Q: What does HSE give for Cu₂FeNa₃O₆ (No. 12)?
A: The phonon mean-free-path at a normalised accumulated thermal conductivity of 0.5 at 300 K (Peierls–Boltzmann equation, HSE06) is 25.7 nm and the τ_4ph⁻¹/τ_tot⁻¹ for heat-carrying phonons at T = 300 K (HSE06, Boltzmann equation) is 5.9 %.

Task: estimate the HSE result for CrF₆Pd (No. 2).
Answer: phonon mean-free-path at a normalised accumulated thermal conductivity of 0.5 at 300 K (Peierls–Boltzmann equation, HSE06) 28.0 nm, τ_4ph⁻¹/τ_tot⁻¹ for heat-carrying phonons at T = 300 K (HSE06, Boltzmann equation) 6.5 % and HSE06 gain in phonon thermal conductivity at 300 K on removing isotope scattering 0.36 %

Q: What does HSE give for wolframite-type MnMoO4 (P2/c)?
A: The phonon mean-free-path at a normalised accumulated thermal conductivity of 0.5 at 300 K (Peierls–Boltzmann equation, HSE06) is 4.9 nm and the τ_4ph⁻¹/τ_tot⁻¹ for heat-carrying phonons at T = 300 K (HSE06, Boltzmann equation) is 7.6 %.

Task: estimate the HSE result for CrO₂ (chromium(IV) oxide) (No. 62).
Answer: phonon mean-free-path at a normalised accumulated thermal conductivity of 0.5 at 300 K (Peierls–Boltzmann equation, HSE06) 52.4 nm and τ_4ph⁻¹/τ_tot⁻¹ for heat-carrying phonons at T = 300 K (HSE06, Boltzmann equation) 2.6 %

Task: estimate the HSE result for SrCaMnO4 (I4mm).
Answer: phonon mean-free-path at a normalised accumulated thermal conductivity of 0.5 at 300 K (Peierls–Boltzmann equation, HSE06) 18.9 nm, τ_4ph⁻¹/τ_tot⁻¹ for heat-carrying phonons at T = 300 K (HSE06, Boltzmann equation) 14.5 % and ratio of polycrystalline to single-crystal lattice thermal conductivity for 50 nm grains at 300 K in HSE06 69.1 %

Q: What does HSE give for tetragonal spinel cupric chromite?
A: The phonon mean-free-path at a normalised accumulated thermal conductivity of 0.5 at 300 K (Peierls–Boltzmann equation, HSE06) is 17.6 nm, the τ_4ph⁻¹/τ_tot⁻¹ for heat-carrying phonons at T = 300 K (HSE06, Boltzmann equation) is 7.0 % and the HSE06 gain in phonon thermal conductivity at 300 K on removing isotope scattering is 0.6 %.

Task: estimate the HSE result for Mg₄O₅V (No. 87).
Answer: phonon mean-free-path at a normalised accumulated thermal conductivity of 0.5 at 300 K (Peierls–Boltzmann equation, HSE06) 81.8 nm and τ_4ph⁻¹/τ_tot⁻¹ for heat-carrying phonons at T = 300 K (HSE06, Boltzmann equation) 6.2 %

Task: estimate the HSE result for PrAsTe (Pnma).
Answer: phonon mean-free-path at a normalised accumulated thermal conductivity of 0.5 at 300 K (Peierls–Boltzmann equation, HSE06) 29.7 nm and τ_4ph⁻¹/τ_tot⁻¹ for heat-carrying phonons at T = 300 K (HSE06, Boltzmann equation) 5.2 %

Q: What does HSE give for Al₃NZr₃ (No. 227)?
A: The phonon mean-free-path at a normalised accumulated thermal conductivity of 0.5 at 300 K (Peierls–Boltzmann equation, HSE06) is 68.2 nm and the τ_4ph⁻¹/τ_tot⁻¹ for heat-carrying phonons at T = 300 K (HSE06, Boltzmann equation) is 3.6 %.

Task: estimate the HSE result for AgF₆Pb (No. 2).
Answer: phonon mean-free-path at a normalised accumulated thermal conductivity of 0.5 at 300 K (Peierls–Boltzmann equation, HSE06) 7.0 nm and τ_4ph⁻¹/τ_tot⁻¹ for heat-carrying phonons at T = 300 K (HSE06, Boltzmann equation) 36.9 %

Q: What does HSE give for As₂BaNi₂O₈ (No. 148)?
A: The phonon mean-free-path at a normalised accumulated thermal conductivity of 0.5 at 300 K (Peierls–Boltzmann equation, HSE06) is 7.4 nm, the τ_4ph⁻¹/τ_tot⁻¹ for heat-carrying phonons at T = 300 K (HSE06, Boltzmann equation) is 15.5 % and the HSE06 gain in phonon thermal conductivity at 300 K on removing isotope scattering is 0.45 %.

Q: What does HSE give for Cu₃O₈Ta₂ (No. 2)?
A: The phonon mean-free-path at a normalised accumulated thermal conductivity of 0.5 at 300 K (Peierls–Boltzmann equation, HSE06) is 42.8 nm and the τ_4ph⁻¹/τ_tot⁻¹ for heat-carrying phonons at T = 300 K (HSE06, Boltzmann equation) is 6.2 %.

Task: estimate the HSE result for benitoite-type BaO₉Si₄.
Answer: phonon mean-free-path at a normalised accumulated thermal conductivity of 0.5 at 300 K (Peierls–Boltzmann equation, HSE06) 6.9 nm and τ_4ph⁻¹/τ_tot⁻¹ for heat-carrying phonons at T = 300 K (HSE06, Boltzmann equation) 8.7 %

Task: estimate the HSE result for CoGe₂MgO₆ (No. 15).
Answer: phonon mean-free-path at a normalised accumulated thermal conductivity of 0.5 at 300 K (Peierls–Boltzmann equation, HSE06) 64.4 nm and τ_4ph⁻¹/τ_tot⁻¹ for heat-carrying phonons at T = 300 K (HSE06, Boltzmann equation) 3.8 %

Task: estimate the HSE result for Ba2Ta2O7 (Cmcm).
Answer: phonon mean-free-path at a normalised accumulated thermal conductivity of 0.5 at 300 K (Peierls–Boltzmann equation, HSE06) 6.5 nm, isotopically pure mean κL at 300 K (HSE06, BTE) 3.35 W/m·K and τ_4ph⁻¹/τ_tot⁻¹ for heat-carrying phonons at T = 300 K (HSE06, Boltzmann equation) 7.7 %

Q: What does HSE give for Ba₃Cu₂O₅ (No. 71)?
A: The phonon mean-free-path at a normalised accumulated thermal conductivity of 0.5 at 300 K (Peierls–Boltzmann equation, HSE06) is 22.3 nm and the τ_4ph⁻¹/τ_tot⁻¹ for heat-carrying phonons at T = 300 K (HSE06, Boltzmann equation) is 5.1 %.

Task: estimate the HSE result for CuFNbO₃ (No. 2).
Answer: phonon mean-free-path at a normalised accumulated thermal conductivity of 0.5 at 300 K (Peierls–Boltzmann equation, HSE06) 32.5 nm and τ_4ph⁻¹/τ_tot⁻¹ for heat-carrying phonons at T = 300 K (HSE06, Boltzmann equation) 9.0 %

Task: estimate the HSE result for GaGd₃O₆ (No. 36).
Answer: phonon mean-free-path at a normalised accumulated thermal conductivity of 0.5 at 300 K (Peierls–Boltzmann equation, HSE06) 48.8 nm and τ_4ph⁻¹/τ_tot⁻¹ for heat-carrying phonons at T = 300 K (HSE06, Boltzmann equation) 6.9 %